{"compound": "Ir(111)-(2×2) with 0.25 ML of O in fcc sites", "system": "surface O atom (bonded to 2 Ir, and to Ru of the adsorbate; 0.4 Å above the adsorbate-free surface's top heavy atom) beside the adsorbed product of the step RuCp2 → Ru(C5H5)* + C5H5*, adsorbed at a surface density of 0.98 × 10¹⁴ per cm²", "method": "r²SCAN+rVV10", "remark": "the product may have lower forms", "d_min(O–Ir) [Å]": 2.07, "d_max(O–Ir) [Å]": 2.10, "O–Ru bond length to the adsorbate [Å]": 1.98}
{"compound": "ion-pair production in the gas phase (e + SbHBr2 → SbHBr⁺ + Br⁻ + e)", "method": "PBE0-D3(BJ)//ωB97X-D3(BJ)", "remark": "not checked against measurements", "0 K thermochemical threshold energy [eV]": 7.85}
{"compound": "surface reaction SiHCl3(ads) → SiHCl2(ads) + Cl(ads) on Ni/Si-terminated NiSi(111) with 2.6 Si adatoms per nm²", "system": "cell cross-section 1.16 nm^2", "method": "optB88-vdW//rev-vdW-DF2", "remark": "the same calculation in rev-vdW-DF2 missed its lab check on clean surfaces' barriers", "activation energy from the adsorbed reactant [eV]": 1.23, "activation energy of the reverse reaction from the separately adsorbed products [eV]": 1.94, "E_TS relative to the gas-phase reactant [eV]": 0.71}
{"compound": "α-quartz SiO2(0001) with 9.7 geminal silanols per nm²", "system": "reaction O-H* + HfCl4 → O-HfCl3* + HCl (first ligand exchange), periodic surface cell, 1.44 nm²", "method": "HSE06-D3(BJ)//r²SCAN+rVV10", "remark": "not checked against measurements", "pre-reaction adsorption energy, negative when bound [eV]": -1.16, "overall reaction energy, from separated reactants to separated products [eV]": -0.38, "reaction energy for the lowest-energy site found, between separated reactants and separated products [eV]": -0.70, "reaction energy ΔE, separated reactants → adsorbed products (before desorption) [eV]": -0.73, "product desorption energy [eV]": 0.35}
{"compound": "bare RuAl(110)", "system": "O atom (in CO; bonded to C; one of 2 alike) of reacted W(CO)6 (split into C4O4W (on Al and Ru) and 2 × CO (on Ru)), coverage 1.00 per nm²", "method": "r²SCAN on r²SCAN+rVV10 geometries", "remark": "other products may be lower", "net Bader charge of the oxygen atom in the ground state [e]": -1.14, "q_Bader(O) with the core hole (hole charge included) [e]": -0.71, "gain in QTAIM electron population of the adsorbate due to the core hole (exaggerates the charge transfer)": 1.01, "range (max − min) of O 1s shifts over like atoms in the initial-state approximation [eV]": 0.12}
{"compound": "wz-AlN:Sr,Ge with 8.33% Sr and 8.33% Ge as percentages of all cation sites", "system": "stress-free, Al40Sr4Ge4N48 SQS supercell, one configuration", "method": "r²SCAN", "piezoelectrically stiffened longitudinal sound velocity along the c axis [km/s]": 9.65}
{"compound": "the reaction BF3* → BF2* + F* on Mo(111)", "method": "rev-vdW-DF2", "remark": "this method missed its lab check", "activation energy from the adsorbed reactant [eV]": 0.33, "E_TS relative to the gas-phase reactant [eV]": -0.84}
{"compound": "one Mg atom on free-standing monolayer 1H-WSe2 with a vacancy of one W and three of its Se neighbours (cut from the upper face)", "method": "HSE06+rVV10 on r²SCAN+rVV10 geometries", "remark": "the same calculation in r2SCAN+rVV10 missed its lab check", "binding energy at the most stable site, relative to the free atom (positive = bound) [eV]": 2.66, "transition-state energy relative to the isolated atom, for passage through the sheet [eV]": -2.26, "energy of the most strongly bound site measured from the adatom state on the pristine sheet [eV]": -2.36, "transition-state energy of through-layer migration, adatom on the pristine layer as reference [eV]": -1.96}
{"compound": "Hf-substituted perovskite CaTiO3 (7 Hf on Ti sites per 8 formula units)", "system": "quasi-random site occupation (one cell), zero-stress geometry", "method": "r²SCAN+rVV10", "remark": "not checked against measurements", "excess energy over a mechanical mixture of 0.125 perovskite CaTiO3 and 0.875 perovskite CaHfO3 [meV per formula unit]": 35.2}
{"compound": "HfO2", "space_group": "Pca21", "system": "Ti migration by the interstitial mechanism, path: the lowest for long-range travel along one line, charge +2", "method": "HSE", "remark": "depends on the cell's size; a change of spin could lower the barrier; not checked against measurements", "migration energy barrier [eV]": 2.99, "migration volume (positive if pressure raises the barrier) [Å^3]": -1.8}
{"compound": "YRu2Si2", "space_group": "I4/mmm", "method": "HSE", "remark": "not checked against measurements", "ρλ along the a axis at constant λ [×10⁻¹⁶ Ω m²]": 17.1, "c-axis ρ₀λ figure of merit in the constant-mean-free-path approximation [×10⁻¹⁶ Ω m²]": 10.2, "(ρ₀λ)_avg, average over transport directions, constant mean free path [×10⁻¹⁶ Ω m²]": 14.0}
{"compound": "gas-phase reaction MoCl5 + cyclo[OSiH2OSiH2OSiH2OSiH2] → Mo(OSiH2OSiH2OSiH2OSiH2Cl)Cl4", "system": "second reactant: a molecular model of a siloxane ring of four Si; surface modeled: silica", "method": "PBE0-D3(BJ)//ωB97X-D3(BJ)", "remark": "not checked against measurements", "reaction enthalpy ΔH_r (298 K) [kJ/mol]": -39.3}
{"compound": "clean InP(110)", "system": "reaction Mg (adatom) + In (top layer) → Mg (top layer) + In (adatom) (an adatom's exchange into the top layer), 1.47 nm² cell", "method": "rev-vdW-DF2//r²SCAN+rVV10", "remark": "not checked against measurements; its electronic state is in doubt", "activation energy [eV]": 0.73, "reverse reaction barrier [eV]": 1.44, "overall barrier height, largest energy difference between any state and a later, higher one [eV]": 0.81}
{"compound": "Al3Sc", "space_group": "Pm-3m", "system": "Zn diffusion via vacancies, substitutional on the Al site, paired with V_Al", "method": "r²SCAN", "Bader charge on Zn at the saddle point [e]": -0.79, "Zn magnetic moment at the saddle point [μ_B]": 0.0, "relaxation volume at the saddle point [Å^3]": 1.5, "minimum Zn-Al distance at the transition state [Å]": 2.83, "minimum Zn-Sc distance at the transition state [Å]": 2.89}
{"compound": "SiH2OH* → SiHOH* + H* on the Si-terminated (10-11) surface of hexagonal MoSi2", "method": "RPBE//rev-vdW-DF2", "remark": "the surface itself rearranges; no saddle was found on the path", "E_max(proposed path) − E(adsorbed reactant) [eV]": 0.03}
{"compound": "hydroxylated anatase TiO2(001) with 4.7 terminal OH/nm²", "system": "reaction OH* + aniline → NHPh* + H2O (surface group's replacement), periodic surface cell, 1.28 nm²", "method": "RPBE//r²SCAN+rVV10", "remark": "not checked against measurements", "pre-reaction adsorption energy, negative when bound [eV]": 0.19, "overall reaction energy, from separated reactants to separated products [eV]": 0.87, "reaction energy ΔE, separated reactants → adsorbed products (before desorption) [eV]": 1.30, "product desorption energy [eV]": -0.43}